MgNiCoF6 (space group P-31c), at 600 K / r2SCAN+U / lattice thermal conductivity: 4.0 W/(m K) / isotopically pure lattice thermal conductivity: 4.0 W/(m K) / lattice thermal conductivity in 100 nm grains: 3.4 W/(m K) / lattice thermal diffusivity: 1.1 mm²/s / isochoric heat capacity: 3.60 MJ/(m³ K) / heat capacity weighted anharmonic linewidth percent of frequency: 3.7
rubidium lanthanum cerium selenide Rb₄La₃CeSe₈ (space group R3̄m, no. 166), temp. 600 K / r2SCAN+rVV10 / lattice thermal conductivity (a): 1.7 W/(m K) / lattice thermal conductivity (b): 1.7 W/(m K) / lattice thermal conductivity (c): 0.97 W/(m K)
barium zirconium tungsten oxide BaZrWO₆ (space group P3̄1c, no. 163), temp. 300 K / r2SCAN meta-GGA / lattice thermal conductivity (a): 2.6 W/(m K) / lattice thermal conductivity (b): 2.6 W/(m K) / lattice thermal conductivity (c): 1.6 W/(m K)
B₄C (space group Cm, no. 8), temp. 300 K / r2SCAN meta-GGA / lattice thermal conductivity: 150 W/(m K) / isotopically pure lattice thermal conductivity: 180 W/(m K) / lattice thermal conductivity in 100 nm grains: 39 W/(m K) / lattice thermal diffusivity: 65 mm²/s / isochoric heat capacity: 2.38 MJ/(m³ K) / heat capacity weighted anharmonic linewidth percent of frequency: 0.18; vs observed: B4C (R-3m): thermal conductivity 29 W/(m K) (ceramic, hot pressed)